First-principles data

| Crystal | Space group | Functional | Remark | Enthalpy of formation [eV/atom] |
|---|---|---|---|---|
| IrPdNi4Ge4Si2 | I4mm | r2SCAN+rVV10 | - | -0.17 |
| Fe3Pt4Ni4 | Immm | optPBE-vdW | doubtful: it includes the strain energy of another functional's geometry | -0.15 |
| Nb2Cr3Si | P6_3/mmc | PET-OMat-S (machine-learned potential) | - | -0.34 |
| MnGeSe4 | P2/m | LDA | doubtful: it includes the strain energy of another functional's geometry | -0.25 |